Simulation summary

Compound; Symmetry; Functional; Remark; Result; experiment
sulvanite Cu3VS4; P-43m; r²SCAN+D4; -; highest Γ phonon frequency (with NAC) 461 1/cm; -
anatase TiO2; I41/amd; r2SCAN; -; highest Γ phonon frequency (with NAC) 860 1/cm; -
scheelite LiYF4; -; r²SCAN0; -; highest Γ phonon frequency (with NAC) 597 1/cm; -
Cu2 S3 Sn1; Cc; vdW-DF2; the same as without the splitting, since it is a metal in vdW-DF2; highest Γ phonon frequency (with NAC) 291 1/cm; -
WTe2; Pmn21; OFR2; the same as without the splitting, since it is a metal in OFR2; highest Γ phonon frequency (with NAC) 238 1/cm; -
rhombohedral Bi2Te3; R-3m; BLYP; it relaxed far from the starting structure; highest Γ phonon frequency (with NAC) 130 1/cm; -
zinc-blende BP; F-43m; r²SCAN+rVV10; -; "highest Γ phonon frequency (with NAC) 826 1/cm; zone-center LO phonon frequency 826 1/cm"; zone-centre LO phonon 103.4 meV (zincblende, 300 K, Raman)
rock-salt CrN; -; PBEsol; the same as without the splitting, since it is a metal in PBEsol; highest Γ phonon frequency (with NAC) 551 1/cm; -
EuPd2Si2; I4/mmm; RPBE; the same as without the splitting, since it is a metal in RPBE; highest Γ phonon frequency (with NAC) 336 1/cm; -
S3 Ti1; P21/m; BLYP; it relaxed far from the starting structure; highest Γ phonon frequency (with NAC) 530 1/cm; -
hausmannite (Mn3O4); -; LDA; the same as without the splitting, since it is a metal in LDA; highest Γ phonon frequency (with NAC) 630 1/cm; -
tetragonal BiOBr; P4/nmm; HSE06+D3; -; highest Γ phonon frequency (with NAC) 549 1/cm; -
In1 P1; -; B3LYP; -; "highest Γ phonon frequency (with NAC) 331 1/cm; zone-center LO phonon frequency 331 1/cm"; zone-centre LO phonon 351 cm⁻¹ (zincblende, 298 K)
Cr2 Hg1 S4; Fd-3m; HSE06+D3; D3 may have made this false; highest Γ phonon frequency (with NAC) 405 1/cm; -
Ba3V2O8; R-3m; B3LYP; -; highest Γ phonon frequency (with NAC) 940 1/cm; -
211 MAX phase V2AlC; -; r²SCAN-L; the same as without the splitting, since it is a metal in r²SCAN-L; highest Γ phonon frequency (with NAC) 688 1/cm; -